Computed values

Mo3 cluster on Ru(0001), lowest form found, unreacted with the surface / r²SCAN+rVV10 (remark: this method missed its lab check) / per-atom dissociation energy of the supported cluster into isolated adatoms -0.02 eV / detachment energy of one atom to an isolated adatom 0.15 eV / excess energy per atom relative to the bulk metal 0.96 eV / average energy per atom needed to remove all atoms of the cluster from the surface to vacuum as free atoms 5.03 eV
unsupported 6-cation-layer slab model of the rutile (P42/mnm) SnO2 (101) surface, with 1 HF taken up on each face per 27 Å² cell / r²SCAN on r²SCAN+rVV10 geometries (remark: not checked against measurements; sensitive to the arrangement of H) / abs(E_vac(top face) − E_vac(bottom face)) 0.00 eV
interstitial H in amorphous InGaZnO4, 168-atom sample no. 4 / DD-PBE0 (remark: a learned potential made the glass; not checked against measurements) / (+1/-1) CTL below the CBM (minimum-energy site for each charge, hydridic H only at -1) -0.50 eV / +1/-1 transition level depth below the conduction band edge, from the global-minimum site of each charge state -0.24 eV
H atom transfer from adsorbed HCO to the Si-terminated (112) surface of tetragonal WSi2, leaving CO* / rev-vdW-DF2 (remark: not checked against measurements) / reaction energy for separately adsorbed reactants and products 0.12 eV
Mo (molybdenum) (space group Im-3m), free-standing (111) slab, 0.46 nm thick,, 5 atomic layers / PBEsol on rescaled r²SCAN geometries / electronic density of states at the Fermi energy, N(EF) 0.719 states/(eV atom)
α-quartz silica (space group P3221), Mg on the Si site (Mg_{Si}), net spin 1 μB at charge -1 and 0 μB at charge -2 / r2SCAN (remark: such values missed their lab check) / FWHM at 0 K of the luminescence from electron capture by a centre of charge -1 0.56 eV / emission linewidth at 0 K for hole capture by the -2 charge state 0.53 eV
(001)-oriented SrRuO3/P4mm-PbTiO3/SrRuO3 heterostructure with RuO2-terminated electrodes under short-circuit boundary conditions, 17 cation planes thick, ending in PbO, at -2% biaxial strain, cubic perovskite SrRuO3 strained to fit the film, abrupt single-domain model / PBEsol on r²SCAN+rVV10 geometries (remark: the same calculation in HSE06 missed its lab check; sensitive to spin; carriers spilled into the film in r2SCAN+rVV10, so barriers and fields reflect a pinned band edge, not the interface) / n-type Schottky barrier with polarisation pointing away from the interface 1.22 eV / n-type SBH (polarization into the interface) -0.31 eV / hole barrier height for polarization directed away from the interface 0.48 eV / hole Schottky barrier height with polarization pointing toward the interface 2.01 eV
the second transition state in the aqueous cleavage of the Ga-P bond of Ga(OH)2(H2O)-PH2 (a cluster model of GaP) by OH⁻, 1 further explicit water, etchant at 1 mol/L, hydrolysis; at this point: H transfer / B3LYP-D4/C-PCM / Ga–P_LG distance (LG: leaving group) 4.169 Å / absolute value of the imaginary frequency 667 1/cm
baddeleyite-type hafnium oxide, defect pair of F on the O site and C on the O site (F_{O}–C_{O}), charge 0, spin 1/2, on the O site with 4 Hf at a mean 2.20 Å and the O site with 3 Hf at a mean 2.08 Å, about C1 symmetry, nucleus: Hf with 6 O at 2.06 to 2.25 Å and 1 C at 2.24 Å, 2.24 Å from the atom with the most spin / r²SCAN on HSE06 geometries (remark: this charge is never the stable one; the isotropic part lacks core polarization) / ¹⁷⁷Hf Fermi contact hyperfine interaction 54.3 MHz / b(¹⁷⁷Hf) in A∥ = a + 2b 7.18 MHz
In0.5Ga0.5P(001)-2×2:H, reaction Mg(C5H5)2(g) + H* → MgC5H5* + C5H6(g) (exchange with a surface group; the molecule's C atom bonds to the surface group's H atom, and the rest of the molecule stays on the surface) at a surface P atom, one H on each dimer, 1.28 nm² cell / ωB97M-V//r²SCAN+rVV10 (remark: not checked against measurements; one random arrangement of the alloy) / activation barrier relative to the adsorbed state 1.08 eV / relative energy of the transition state (zero = separated reactants) 0.05 eV / energy barrier of the reverse surface reaction, from adsorbed products 0.36 eV / overall reaction barrier, maximum energy rise from any state to a subsequent state, including product desorption 1.14 eV
interstitial Zn atom in organosilicate glass (SiCOH) with a single methyl group per Si, charge +2, Fermi level at mid-gap, mean over cells' lowest sites / r2SCAN (remark: not checked against measurements; the glass is a bond-switching model) / solution energy referenced to bulk Zn 3.83 eV / formation energy with μ_Zn set to the energy of an isolated Zn atom 2.36 eV
dissociation of gaseous MoO2(NH2) into MoO2 and NH2 / B2GP-PLYP-D3(BJ)//ωB97X-D3(BJ) (remark: not checked against measurements) / D_0 4.23 eV
vacant O site near the boundary between non-crystalline SiO2 and non-crystalline InGaZnO4 (model 2), 1.3 Å into the amorphous InGaZnO4 from interface 2, total charge +2, reaction: H in the O vacancy + H on a nearby anion → the vacancy + H2 / r2SCAN (remark: one path at one site in one model; the reactants have a lower arrangement; only H's modes are counted, with one too many at the saddle; not checked against measurements) / zero-point energy correction to the forward activation energy, with hydrogen -0.099 eV / ΔE_ZPE‡ (forward, D) -0.070 eV / ΔZPE‡_rev (H) -0.046 eV / ZPE(transition state) − ZPE(final state) for deuterium -0.032 eV / zero-point energy correction to the reaction energy, with hydrogen -0.053 eV / difference in zero-point energy between products and reactants, with deuterium -0.038 eV
the gas-phase dissociative electron attachment e⁻ + GaMe3(AsH3) → GaMe2(AsH3) + CH3⁻ / PBE0-D3(BJ)//ωB97X-D3(BJ) (remark: not checked against measurements) / thermodynamic energy threshold E_thr at 0 K 3.20 eV
gas-phase reaction ZnMe2(OMe2) → ZnMe2 + Me2O / PBE0-D3(BJ) / d_reactant(Zn-O), leaving ligand 2.436 Å / cumulative Wiberg-Mayer bond order of the leaving ligand to the remaining fragment 0.05 / relaxed force constant of the bond that breaks 14 N/m / Bader fragment charge of the leaving ligand before dissociation 0.01 e / De (frozen fragment geometries) 33 kJ mol⁻¹
initial complex of NbI5 with AlCl3 on the gas-phase ligand-exchange pathway to NbClI4 + AlCl2I, singlet / ωB97X-D3(BJ) / Al-I bond distance (bond that forms during the reaction) 2.66 Å / Mayer bond index of the Al-I bond that the reaction creates 0.62